Formula	Symmetry	System	Functional	Remark	Result
regular C-C bond with added H and OH near the interface of SiO2 on the polar faces of 4H-SiC (model 4)	-	1.1 Å into the 4H-SiC from its (0001) silicon-face interface with SiO2 (interface 1)	DFT-HSE06	one site in one model; a lower structure may be missing; the passivant doesn't stay bonded at the defect; the defect moves or rebonds away from this site; its depth differs with its charge; not checked against measurements	binding energy (positive if bound) relative to a free H atom and a free OH radical (charge -1 before and after) 5.08 eV
amorphous In-Ga oxide (In:Ga = 3:1)	-	O atom (bonded to 4 In; 3.43 Å from the defect) at an O vacancy (charge +2; the missing O was bonded to 3 In; nearest metals In at 2.4 Å, In at 2.6 Å, In at 2.8 Å, In at 2.8 Å and Ga at 2.9 Å)	LAK on r2SCAN geometries	such values missed their lab check; a learned potential made the glass	¹⁷O quadrupole coupling C_Q (eQV_zz/h) -1.29 MHz
elementary step HCOOH* → CHOH* + O* on CO-covered Ru(10-15) with 8.9 preadsorbed CO per nm²	-	supercell area of 1.35 nm²	rev-vdW-DF2	this method missed its lab check on clean surfaces' barriers; the layer rearranges into a higher form than its reference, and a lower one may exist; the barrier may be too high, as the path starts above the reactants' lowest state; the search may have missed a lower arrangement of the layer	ETS − EIS, with the adsorbed reactant as initial state 1.29 eV; reverse activation barrier from the separately adsorbed products 0.94 eV
MoP	#187	magnesium diffusion by exchange with a vacancy, on the Mo sublattice, in a pair with one Mo vacancy	PBEsol on r2SCAN geometries	not checked against measurements; a structure wasn't relaxed in its final electronic state; a saddle isn't fully relaxed; activation energies built on it missed their lab check	Em in the (001) plane 4.08 eV; upper-bound activation energy for migration in three dimensions 5.74 eV; E_saddle,max (solute hops) − E_min (solute–vacancy pair) 1.04 eV
tetragonal SrTiO3	#140	copper dopant on a titanium site, overall spin moment 2 μB when the defect charge is -1, 1 μB when it is -2	HISS	depends on the cell's size; may include a distortion of the host itself; such values missed their lab check	vertical emission energy for recombination of a conduction band electron with the defect in charge state -1 1.56 eV; vertical photoionization energy for electron emission from charge state -2 3.71 eV; classical (Franck-Condon) emission energy for radiative hole capture at charge -2 0.35 eV; vertical photoionisation energy for hole release from charge state -1 2.50 eV
gaseous SiF2(NCO)	-	name: difluoro(isocyanato)silicon	G0W0@ωB97X-D3(BJ)//ωB97X-D3(BJ)	not checked against measurements	binding energy of occupied level 1, counted from the highest, with levels of like energy grouped 10.1 eV; binding energy of occupied level 2, counted from the highest, with levels of like energy grouped 12.3 eV; binding energy of occupied level 3, counted from the highest, with levels of like energy grouped 12.6 eV; binding energy of occupied level 4, counted from the highest, with levels of like energy grouped 13.0 eV; binding energy of occupied level 5, counted from the highest, with levels of like energy grouped 16.0 eV; binding energy of occupied level 6, counted from the highest, with levels of like energy grouped 16.4 eV
Ni2Si	#62	calcium dopant on a silicon site, rich limits from the elemental reference phases or the onset of spontaneous vacancy formation, neglecting secondary compound phases	optB86b-vdW on r2SCAN geometries	not checked against measurements	dissolution energy of Ca from bulk Ca (Ni-rich) 0.77 eV; dissolution energy of Ca from bulk Ca (Si-rich) 2.38 eV
Zn on Ni's site in amorphous Ni50Zr50	-	mean over sites	PBEsol on r2SCAN geometries	not checked against measurements; a learned potential made the glass; only 1 site gave a value; sites were chosen for an easy hop of the host's atom	vacancy binding energy, Eb, with a neighbouring Ni vacancy (positive if attractive) -0.03 eV; hopping barrier to a neighbouring vacant Ni site 0.52 eV